DFT results

Calculations on the neutral Se_Pt defect (site 3 of 4) in ordered PtSe1.5Te0.5 (P3m1) (36-atom host supercell, chemical potentials taken from the elemental phases) with r²SCAN+D3(BJ) yield a formation energy E_f of 1.8 eV.